First-principles data

Crystal & Symmetry & System & Method & Remark & Result \\
\hline
β-Ga2O3 & C2/m & interstitial H next to interstitial O, charge -1, C1 but nearly Cs symmetry, atom: the defect's H, with 1 O as neighbours & r²SCAN & - & largest principal self-force constant with all other atoms frozen 29.9 eV/Å²; on-site IFC (intermediate axis, other atoms fixed) 4.43 eV/Å²; on-site force constant along the softest direction (all other atoms fixed) 3.92 eV/Å²; harmonic ZPE(H) − ZPE(D) 88 meV \\
Si & - & N at a substitutional site adjacent to Ge at a substitutional site, charge +1, C3v symmetry, atom: the defect's N, with 3 Si and 1 Ge as neighbours & r²SCAN & may depend on the cell's size and k-points & largest principal self-force constant with all other atoms frozen 11.5 eV/Å²; on-site IFC (intermediate axis, other atoms fixed) 11.3 eV/Å²; on-site force constant along the softest direction (all other atoms fixed) 6.09 eV/Å² \\
beta-Si3N4 & - & O interstitial adjacent to the H interstitial, charge +1, C1 symmetry, atom: the defect's O, with 1 H and 1 N as neighbours & r²SCAN & - & largest principal self-force constant with all other atoms frozen 52.7 eV/Å²; on-site IFC (intermediate axis, other atoms fixed) 25.9 eV/Å²; on-site force constant along the softest direction (all other atoms fixed) 7.57 eV/Å² \\
4H-SiC & P63mc & C interstitial, 4H polytype, charge -1, Cs symmetry, atom: the defect's C, with 1 C and 3 Si as neighbours & r²SCAN & - & largest principal self-force constant with all other atoms frozen 41.0 eV/Å²; on-site IFC (intermediate axis, other atoms fixed) 38.0 eV/Å²; on-site force constant along the softest direction (all other atoms fixed) 14.6 eV/Å² \\
InGaZnO4 & P2/m & O interstitial adjacent to substitutional Si on the Ga site, Ga and Zn ordered in rows, charge -1, C1 symmetry, atom: the defect's Si, with 5 O as neighbours & r²SCAN & - & largest principal self-force constant with all other atoms frozen 43.4 eV/Å²; on-site IFC (intermediate axis, other atoms fixed) 32.7 eV/Å²; on-site force constant along the softest direction (all other atoms fixed) 25.4 eV/Å² \\
monoclinic HfO2 & P21/c & substitutional Al on the Hf site, charge -1, C1 symmetry, atom: the defect's Al, with 6 O as neighbours & r²SCAN & - & largest principal self-force constant with all other atoms frozen 16.1 eV/Å²; on-site IFC (intermediate axis, other atoms fixed) 11.5 eV/Å²; on-site force constant along the softest direction (all other atoms fixed) 9.15 eV/Å² \\
monoclinic ZrO2 & P21/c & Si on Zr's site next to interstitial H, charge +1, C1 symmetry, atom: the defect's Si, with 4 O as neighbours & r²SCAN & - & largest principal self-force constant with all other atoms frozen 45.1 eV/Å²; on-site IFC (intermediate axis, other atoms fixed) 43.9 eV/Å²; on-site force constant along the softest direction (all other atoms fixed) 32.5 eV/Å² \\
AlN & - & substitutional C on the Al site, charge -1, Cs symmetry, atom: the defect's C, with 3 N and 2 Al as neighbours & r²SCAN & - & largest principal self-force constant with all other atoms frozen 22.3 eV/Å²; on-site IFC (intermediate axis, other atoms fixed) 18.1 eV/Å²; on-site force constant along the softest direction (all other atoms fixed) 15.6 eV/Å² \\